Tl₂Y₂UTe₆ (thallium yttrium uranium telluride) (C2/m) by r2SCAN+rVV10 shifted to the HSE06 gap → long-wavelength refractive index 2.85, optical dielectric constant 8.11, refractive index at 589 nm 3.29, long-wavelength birefringence 0.107, birefringence at 589 nm 0.340, direct-transition absorption onset at α = 1 × 10⁴ cm⁻¹ 1.54 eV
Fr₂AgBiBr₆ (francium silver bismuth bromide) (Fm-3m) by r2SCAN+rVV10 shifted to the HSE06 gap → long-wavelength refractive index 2.17, optical dielectric constant 4.70, refractive index at 589 nm 2.34, direct-transition absorption onset at α = 1 × 10⁴ cm⁻¹ 3.20 eV, calculated blueshift of the absorption onset from the bandgap 1.11 eV, direct-transition absorption onset at α = 10 × 10⁴ cm⁻¹ 3.20 eV
Ni₃OF₅ (Amm2) by r2SCAN+U shifted to the HSE06 gap → long-wavelength refractive index 1.69, optical dielectric constant 2.85, refractive index at 589 nm 1.75, long-wavelength birefringence 0.168, birefringence at 589 nm 0.231, direct-transition absorption onset at α = 1 × 10⁴ cm⁻¹ 2.89 eV
FrRb3Au4 (R-3m) by r2SCAN shifted to the HSE06 gap → long-wavelength refractive index 2.52, optical dielectric constant 6.37, refractive index at 589 nm 3.21, long-wavelength birefringence 0.003, birefringence at 589 nm 0.005, direct-transition absorption onset at α = 1 × 10⁴ cm⁻¹ 1.89 eV
Ca₂MnO₄ (calcium manganese oxide) (Cmce) by r2SCAN+U shifted to the HSE06 gap → long-wavelength refractive index 2.20, optical dielectric constant 4.86, refractive index at 589 nm 2.33, long-wavelength birefringence 0.004, birefringence at 589 nm 0.028, direct-transition absorption onset at α = 1 × 10⁴ cm⁻¹ 2.94 eV
RbEuMo₂O₈ (rubidium europium molybdenum oxide) (P4/nnc) by r2SCAN shifted to the HSE06 gap → long-wavelength refractive index 1.91, optical dielectric constant 3.66, refractive index at 589 nm 1.96, long-wavelength birefringence 0.023, birefringence at 589 nm 0.025, Abbe no. 22
C14H12BrN5O2 (P-1) by r2SCAN+rVV10 shifted to the HSE06 gap → long-wavelength refractive index 1.85, optical dielectric constant 3.42, refractive index at 589 nm 1.94, long-wavelength birefringence 0.428, birefringence at 589 nm 0.550, Abbe no. 10
GdCrOS₂ (C2/m) by r2SCAN shifted to the HSE06 gap → long-wavelength refractive index 2.78, optical dielectric constant 7.75, refractive index at 589 nm 3.13, long-wavelength birefringence 0.277, birefringence at 589 nm 0.425, direct-transition absorption onset at α = 1 × 10⁴ cm⁻¹ 2.38 eV